Task: estimate the OFR2 result for tetragonal AgPd6PtS8 in No. 81.
Answer: magnetic moment 0.00 μ_B/atom

Q: What does DFT (r2SCAN) give for trigonal Ir2Pt in No. 164?
A: The magnetic moment is 0.00 μ_B/atom.

Task: estimate the DFT (r2SCAN) result for hexagonal CsPt2Cd3 in No. 191.
Answer: magnetic moment 0.00 μ_B/atom

Q: What does DFT (r2SCAN) give for orthorhombic Ce2TaC2 in No. 71 (remark: the magnetic order is undecided)?
A: The magnetic moment is 0.20 μ_B/atom.